Calculated properties

HSE06 on r2SCAN geometries gives an O atom (bonded to 3 In and 1 Zn; 3.59 Å from the defect) at an O vacancy (charge +2; the missing O was bonded to 2 In and 2 Zn; nearest metals In at 2.4 Å, In at 2.7 Å, Zn at 2.7 Å, Zn at 2.7 Å and Zn at 2.7 Å) in amorphous indium zinc oxide with an atomic In:Zn ratio of 1:1 (remark: such values missed their lab check; a learned potential made the glass) a nuclear quadrupole coupling constant C_Q of ¹⁷O of 1.15 MHz.
LAK on r2SCAN geometries gives an O atom (bonded to 1 In, 1 Ga and 2 Zn; 2.51 Å from the defect) at an O vacancy (charge +2; the missing O was bonded to 1 In, 1 Ga and 2 Zn; nearest metals Zn at 1.9 Å, Zn at 2.2 Å, Ga at 2.4 Å, In at 2.6 Å and Zn at 3.1 Å) in a-In–Ga–Zn–O with cation ratio In:Ga:Zn = 5:1:6 (remark: such values missed their lab check; a learned potential made the glass; the sign means little, as η is near 1) a nuclear quadrupole coupling constant C_Q of ¹⁷O of -3.42 MHz.
HSE06 on r2SCAN geometries predicts that an O atom (bonded to 2 Ga and 1 Zn; 2.94 Å from the defect) at interstitial H (charge +1; as a hydroxyl; nearest metals Ga at 2.4 Å, Zn at 2.6 Å, Zn at 2.6 Å, Ga at 2.8 Å and Zn at 3.1 Å) in a-In–Ga–Zn–O with cation ratio In:Ga:Zn = 1:3:6 (remark: such values missed their lab check; a learned potential made the glass) has a nuclear quadrupole coupling constant C_Q of ¹⁷O of 4.45 MHz.
r²SCAN gives an O atom (bonded to 2 In, 1 Ga and 1 Zn; 3.50 Å from the defect) at an O vacancy holding one H (charge -1; as H on metal; the missing O was bonded to 3 In and 1 Ga; nearest metals Ga at 1.8 Å, In at 2.2 Å, In at 2.4 Å, In at 2.5 Å and Ga at 3.4 Å) in a-In–Ga–Zn–O with cation ratio In:Ga:Zn = 2:1:2 (remark: such values missed their lab check; a learned potential made the glass; it may ionize in a larger cell; metals trap two of the electrons, and in HSE06 such forms are almost never as stable as charge +1) a nuclear quadrupole coupling constant C_Q of ¹⁷O of 1.69 MHz and an electric field gradient asymmetry parameter of 0.36.
LAK on r2SCAN geometries gives an O atom (bonded to 1 Ga and 3 Zn; 3.07 Å from the defect) at an O vacancy holding two H (charge +2; as one H on metal and a hydroxyl; the missing O was bonded to 2 Ga and 2 Zn; nearest metals Ga at 1.7 Å, Ga at 2.3 Å, Zn at 2.4 Å, Zn at 2.5 Å and Ga at 3.5 Å) in amorphous gallium zinc oxide with an atomic Ga:Zn ratio of 2:1 (remark: such values missed their lab check; a learned potential made the glass) a nuclear quadrupole coupling constant C_Q of ¹⁷O of -1.81 MHz.
LAK on r2SCAN geometries gives an O atom (bonded to 1 In and 3 Zn; 3.25 Å from the defect) at an O vacancy (charge +2; the missing O was bonded to 1 In and 3 Zn; nearest metals Zn at 2.3 Å, Zn at 2.3 Å, Zn at 2.5 Å, In at 2.5 Å and Zn at 3.1 Å) in amorphous indium zinc oxide with an atomic In:Zn ratio of 1:3 (remark: such values missed their lab check; a learned potential made the glass; includes a lasting rearrangement of the glass) a nuclear quadrupole coupling constant C_Q of ¹⁷O of 2.07 MHz.
r²SCAN gives an O atom (bonded to 3 In and 1 Ga; 2.47 Å from the defect) at an O vacancy (charge 0; the missing O was bonded to 4 In; nearest metals In at 1.8 Å, In at 2.0 Å, In at 2.4 Å, In at 2.7 Å and In at 3.6 Å) in a-In–Ga–Zn–O with cation ratio In:Ga:Zn = 4:1:1 (remark: such values missed their lab check; a learned potential made the glass; it may ionize in a larger cell) a nuclear quadrupole coupling constant C_Q of ¹⁷O of -1.95 MHz and an electric field gradient asymmetry parameter of 0.73.
HSE06 on r2SCAN geometries predicts that an O atom (bonded to 1 Ga and 2 Zn; 1.80 Å from the defect) at interstitial H (charge -1; as a hydroxyl; nearest metals Zn at 2.5 Å, Zn at 2.6 Å, Ga at 2.7 Å, In at 2.9 Å and Zn at 3.0 Å) in a-In–Ga–Zn–O with cation ratio In:Ga:Zn = 1:1:2 (remark: such values missed their lab check; a learned potential made the glass; metals trap two of the electrons, and in HSE06 such forms are almost never as stable as charge +1; includes a lasting rearrangement of the glass) has a nuclear quadrupole coupling constant C_Q of ¹⁷O of -4.06 MHz.
r²SCAN predicts that an O atom (bonded to 1 In and 3 Ga; 2.42 Å from the defect) at an O vacancy (charge +2; the missing O was bonded to 3 In and 1 Ga; nearest metals In at 2.3 Å, In at 2.3 Å, Ga at 2.5 Å, In at 2.9 Å and Ga at 3.6 Å) in amorphous indium gallium oxide with an atomic In:Ga ratio of 1:2 (remark: such values missed their lab check; a learned potential made the glass; includes a lasting rearrangement of the glass) has a nuclear quadrupole coupling constant C_Q of ¹⁷O of 2.31 MHz and an electric field gradient asymmetry parameter of 0.78.
HSE06 on r2SCAN geometries gives an O atom (of a hydroxyl; neighbours Zn at 1.99 Å (which has 4 O), Zn at 2.00 Å (4 O), Zn at 2.15 Å (4 O); H at 0.987 Å; 0.99 Å from the defect) at interstitial H (charge +1; as a hydroxyl; nearest metals Zn at 2.3 Å, Zn at 2.5 Å, Zn at 2.5 Å, In at 2.6 Å and Zn at 2.7 Å) in amorphous In-Zn oxide (In:Zn = 1:2) (remark: such values missed their lab check; a learned potential made the glass; the sign means little, as η is near 1) a nuclear quadrupole coupling constant C_Q of ¹⁷O of 4.54 MHz and an electric field gradient asymmetry parameter of 0.99.
HSE06 on r2SCAN geometries predicts that an O atom (bonded to 3 In and 1 Ga; 3.68 Å from the defect) at interstitial H (charge -1; as H on metal; nearest metals Ga at 1.9 Å, In at 1.9 Å, Ga at 3.0 Å, Ga at 3.2 Å and Ga at 3.3 Å) in amorphous In-Ga-Zn oxide (In:Ga:Zn = 2:3:1) (remark: such values missed their lab check; a learned potential made the glass; usually not the lowest form at this charge; the sign means little, as η is near 1) has a nuclear quadrupole coupling constant C_Q of ¹⁷O of -3.48 MHz.
LAK on r2SCAN geometries gives an O atom (bonded to 1 Ga and 3 Zn at 1.93 to 2.07 Å) in amorphous gallium zinc oxide with an atomic Ga:Zn ratio of 1:2 (sample 7, generated by quenching, no defect introduced) (remark: such values missed their lab check; a learned potential made the glass) a nuclear quadrupole coupling constant C_Q of ¹⁷O of -1.39 MHz.
r²SCAN predicts that an O atom (bonded to 3 In; 3.80 Å from the defect) at an O vacancy holding one H (charge +1; as H on metal; the missing O was bonded to 1 In, 1 Ga and 1 Zn; nearest metals Ga at 1.8 Å, Zn at 2.0 Å, In at 2.2 Å, In at 3.3 Å and In at 3.7 Å) in a-In–Ga–Zn–O with cation ratio In:Ga:Zn = 10:1:1 (remark: such values missed their lab check; a learned potential made the glass; the structure isn't a minimum in HSE06) has a nuclear quadrupole coupling constant C_Q of ¹⁷O of 4.38 MHz and an electric field gradient asymmetry parameter of 0.29.
HSE06 on r2SCAN geometries predicts that an O atom (bonded to 4 In; 3.88 Å from the defect) at interstitial H (charge +1; as a hydroxyl; nearest metals In at 2.6 Å, In at 2.6 Å, In at 2.7 Å, In at 2.7 Å and In at 2.8 Å) in a-In–Ga–Zn–O with cation ratio In:Ga:Zn = 5:1:3 (remark: such values missed their lab check; a learned potential made the glass; the sign means little, as η is near 1) has a nuclear quadrupole coupling constant C_Q of ¹⁷O of -1.06 MHz.
r²SCAN predicts that an O atom (bonded to 3 In and 1 Zn; 2.80 Å from the defect) at an O vacancy (charge +2; the missing O was bonded to 3 In; nearest metals In at 2.0 Å, In at 2.5 Å, In at 3.4 Å, In at 3.5 Å and In at 3.7 Å) in amorphous indium zinc oxide with an atomic In:Zn ratio of 2:1 (remark: such values missed their lab check; a learned potential made the glass) has a nuclear quadrupole coupling constant C_Q of ¹⁷O of 2.58 MHz and an electric field gradient asymmetry parameter of 0.76.
HSE06 on r2SCAN geometries gives an O atom (bonded to 4 In; 3.16 Å from the defect) at an O vacancy holding one H (charge +1; as H on metal; the missing O was bonded to 4 In; nearest metals In at 1.9 Å, In at 2.2 Å, In at 2.2 Å, In at 2.7 Å and In at 3.4 Å) in a-In2O3 (remark: such values missed their lab check; a learned potential made the glass) a nuclear quadrupole coupling constant C_Q of ¹⁷O of 2.42 MHz.
HSE06 on r2SCAN geometries predicts that an O atom (bonded to 1 In, 1 Ga and 2 Zn; 2.52 Å from the defect) at an O vacancy (charge +2; the missing O was bonded to 2 In and 1 Zn; nearest metals Zn at 2.2 Å, In at 2.6 Å, In at 2.6 Å, Zn at 2.9 Å and In at 3.1 Å) in a-In–Ga–Zn–O with cation ratio In:Ga:Zn = 3:1:2 (remark: such values missed their lab check; a learned potential made the glass) has a nuclear quadrupole coupling constant C_Q of ¹⁷O of 3.95 MHz.
HSE06 on r2SCAN geometries predicts that an O atom (bonded to 4 In; 3.50 Å from the defect) at an O vacancy holding two H (charge +2; as one H on metal and a hydroxyl; the missing O was bonded to 2 In and 2 Ga; nearest metals Ga at 1.8 Å, In at 2.4 Å, Ga at 2.4 Å, In at 2.4 Å and Ga at 3.4 Å) in amorphous In-Ga oxide (In:Ga = 3:1) (remark: such values missed their lab check; a learned potential made the glass) has a nuclear quadrupole coupling constant C_Q of ¹⁷O of 3.81 MHz.
LAK on r2SCAN geometries gives an O atom (bonded to 3 Ga at 1.88 to 1.98 Å) in amorphous indium gallium oxide with an atomic In:Ga ratio of 1:5 (sample 7, generated by quenching, no defect introduced) (remark: such values missed their lab check; a learned potential made the glass) a nuclear quadrupole coupling constant C_Q of ¹⁷O of 3.79 MHz.
LAK on r2SCAN geometries gives an O atom (bonded to 1 In and 3 Zn; 3.93 Å from the defect) at an O vacancy holding one H (charge -1; as H on metal; the missing O was bonded to 2 In and 2 Zn; nearest metals Zn at 1.8 Å, Zn at 2.0 Å, In at 2.3 Å, In at 2.7 Å and Zn at 3.4 Å) in amorphous indium zinc oxide with an atomic In:Zn ratio of 1:5 (remark: such values missed their lab check; a learned potential made the glass; it may ionize in a larger cell; metals trap two of the electrons, and in HSE06 such forms are almost never as stable as charge +1) a nuclear quadrupole coupling constant C_Q of ¹⁷O of 1.42 MHz.
LAK on r2SCAN geometries predicts that an O atom (bonded to 1 In and 2 Ga; 3.84 Å from the defect) (the higher in coupling of 2 such) at an O vacancy with one H 2.4 Å away (charge -1; as H on metal; the missing O was bonded to 1 In and 2 Ga; the metals nearest to the vacant site are Ga at 1.3 Å, In at 1.9 Å, Ga at 2.2 Å, Ga at 3.6 Å and In at 3.6 Å) in amorphous indium gallium oxide with an atomic In:Ga ratio of 1:1 (remark: such values missed their lab check; a learned potential made the glass; metals trap two of the electrons, and in HSE06 such forms are almost never as stable as charge +1) has a nuclear quadrupole coupling constant C_Q of ¹⁷O of 5.07 MHz.
HSE06 on r2SCAN geometries predicts that an O atom (bonded to 1 In and 2 Ga; 2.71 Å from the defect) at an O vacancy holding one H (charge +1; as H on metal; the missing O was bonded to 1 In and 2 Ga; nearest metals Ga at 2.0 Å, In at 2.1 Å, Ga at 2.2 Å, Ga at 3.1 Å and In at 3.6 Å) in a-In–Ga–Zn–O with cation ratio In:Ga:Zn = 1:4:1 (remark: such values missed their lab check; a learned potential made the glass) has a nuclear quadrupole coupling constant C_Q of ¹⁷O of 5.44 MHz.
HSE06 on r2SCAN geometries gives an O atom (bonded to 1 In, 1 Ga and 1 Zn; 2.83 Å from the defect) at an O vacancy holding one H (charge -1; as H on metal; the missing O was bonded to 2 Ga and 1 Zn; nearest metals Ga at 1.5 Å, Ga at 1.5 Å, Zn at 2.0 Å, Zn at 3.8 Å and In at 3.8 Å) in amorphous InGaZnO4 (remark: such values missed their lab check; a learned potential made the glass; metals trap two of the electrons, and in HSE06 such forms are almost never as stable as charge +1) a nuclear quadrupole coupling constant C_Q of ¹⁷O of 4.46 MHz.
HSE06 on r2SCAN geometries gives an O atom (bonded to 3 Ga; 2.43 Å from the defect) at an O vacancy holding one H (charge +1; as H on metal; the missing O was bonded to 3 Ga; nearest metals Ga at 1.8 Å, Ga at 1.8 Å, Ga at 2.0 Å, Zn at 2.9 Å and Ga at 3.0 Å) in amorphous gallium zinc oxide with an atomic Ga:Zn ratio of 5:1 (remark: such values missed their lab check; a learned potential made the glass) a nuclear quadrupole coupling constant C_Q of ¹⁷O of 4.79 MHz.